Computed values

Within DFT (PBE), a (1 0 0) slab of CoNiB2 (C2/m, no. 12) (3.6 Å film) (remark: doubtful: it includes the strain energy of another functional's geometry) is found to have a surface energy of 2.18 J/m2. A (0 1 0) slab of MoPt2-type VPt2 (Immm, no. 71) (7.6 Å film) was studied in DFT (PBE), where its surface energy equals 2.65 J/m2. A (0 0 1) slab of MnP-type NiSi (Pnma, no. 62) (11.2 Å film) was studied in DFT (LDA) (remark: doubtful: it includes the strain energy of another functional's geometry), where its surface energy equals 2.38 J/m2. A (0 0 1) slab of NiO (Fm-3m, no. 225) (10.2 Å film) was studied in DFT (PBEsol) (remark: not the ground state), where its surface energy equals 0.48 J/m2. A (0 0 1) slab of rock salt ScN (8.9 Å film) was studied in DFT (PBEsol), where its surface energy equals 1.35 J/m2. Within DFT (PBE), a (0 0 1) slab of ZrTiO4 (P2/c, no. 13) (7.7 Å film) is found to have a surface energy of 0.95 J/m2. A (0001) slab of hcp Pb (14.9 Å film) was studied in PET-OMat-S (machine-learned potential), where its surface energy equals 0.25 J/m2. In the lab, Pb (fcc, Fm-3m) shows a mean surface energy of 0.56 J/m². Within PET-OMat-S (machine-learned potential), the (11-20) surface of L11 NiCu (R-3m) (6.2 Å film) is found to have a surface energy of 2.13 J/m2. The (110) surface of L10 PdPt (P4/mmm) (5.8 Å film) was studied in DFT (r2SCAN), where its surface energy equals 1.92 J/m2. Within r²SCAN+rVV10, a (1 1 0) slab of CaCrO4 (I41/amd, no. 141) (7.8 Å film) (remark: doubtful) is found to have a surface energy of 0.68 J/m2. Within DFT (r2SCAN), the (001) surface of AuNiSn (I4/mmm) (12.5 Å film) is found to have a surface energy of 0.73 J/m2. Within PET-OMat-S (machine-learned potential), a (1 0 0) slab of Ni2GaAs (Pmn21, no. 31) (3.5 Å film) is found to have a surface energy of 0.92 J/m2. A (1 1 0) slab of MoSi2-type Au2Al (I4/mmm, no. 139) (11.7 Å film) was studied in PET-OMAD-S (machine-learned potential), where its surface energy equals 0.78 J/m2. Within DFT (PBE), a (1 1 0) slab of TlAs (F-43m, no. 216) (6.7 Å film) is found to have a surface energy of 0.33 J/m2. A (1 1 1) slab of beta-Co (18.0 Å film) was studied in EAM (force field), where its surface energy equals 2.33 J/m2. Measurements on Co (Fm-3m) find a mean surface energy of 2.282 J/m² (high temperature, near melting point). The (100) surface of SnSiO4 (P-421m) (6.8 Å film) was studied in PET-MAD-S 1.6 (machine-learned potential), where its surface energy equals 1.12 J/m2. A (11-20) slab of Al5PAs4 (R3m, no. 160) (6.0 Å film) was studied in PBE+D3 (remark: doubtful: it includes the strain energy of another functional's geometry), where its surface energy equals 0.99 J/m2. Within DFT (r2SCAN), the (11-20) surface of Pb2SSe (R-3m) (8.6 Å film) is found to have a surface energy of 0.29 J/m2. The (110) surface of zinc-blende BP (F-43m) (4.8 Å film) was studied in DFT (PBE), where its surface energy equals 1.97 J/m2. Within SevenNet-l3i5 (machine-learned potential), a (11-20) slab of CoAg (P-6m2, no. 187) (7.9 Å film) is found to have a surface energy of 0.94 J/m2. Within SevenNet-0 (machine-learned potential), the (110) surface of PdNi3 (Pmmm) (6.2 Å film) is found to have a surface energy of 1.38 J/m2. A (0 1 0) slab of HfZrTiN3 (Imm2, no. 44) (8.9 Å film) was studied in DFT (PBE) (remark: doubtful: it includes the strain energy of another functional's geometry), where its surface energy equals 1.42 J/m2. A (11-20) slab of Hg4ZnSe5 (R3m, no. 160) (8.5 Å film) was studied in r²SCAN+D3(BJ) (remark: doubtful: it includes the strain energy of another functional's geometry), where its surface energy equals 0.29 J/m2. Within DFT (LDA), a (0001) slab of hcp Ni (P63/mmc, no. 194) (8.2 Å film) is found to have a surface energy of 2.40 J/m2. Measurements on Ni (Fm-3m) find a mean surface energy of 2.28 J/m² (solid-vapor surface). A (1 0 0) slab of TaZrN (P4/nmm, no. 129) (7.7 Å film) was studied in PET-OMAD-S (machine-learned potential), where its surface energy equals 2.26 J/m2. Within PBE+D3(BJ), a (0 1 0) slab of Ga3PAsSb (Cm, no. 8) (4.1 Å film) (remark: doubtful: it includes the strain energy of another functional's geometry) is found to have a surface energy of 0.64 J/m2. Within DFT (PBE), a (1 0 0) slab of CdZn2Te3 (I-4m2, no. 119) (8.8 Å film) (remark: doubtful: it includes the strain energy of another functional's geometry) is found to have a surface energy of 0.20 J/m2. Within DFT (r2SCAN), a (11-20) slab of PbHgS2 (R3m, no. 160) (4.1 Å film) is found to have a surface energy of 0.15 J/m2. Within BLYP, a (1 0 1) slab of LaMn2Si2 (I4/mmm, no. 139) (7.4 Å film) (remark: doubtful: it includes the strain energy of another functional's geometry) is found to have a surface energy of 1.20 J/m2. Within PBE+D3(BJ), a (1 0 0) slab of Ga2AlAs2Sb (I-4m2, no. 119) (6.3 Å film) (remark: doubtful: it includes the strain energy of another functional's geometry) is found to have a surface energy of 0.81 J/m2. A (0 1 0) slab of Nb2Cr2CN (P21/m, no. 11) (4.6 Å film) was studied in DFT (PBEsol) (remark: doubtful), where its surface energy equals 3.35 J/m2. The (11-20) surface of SrCu2Ga (R-3m) (6.3 Å film) was studied in PBE+D4 (remark: doubtful: it includes the strain energy of another functional's geometry), where its surface energy equals 1.11 J/m2.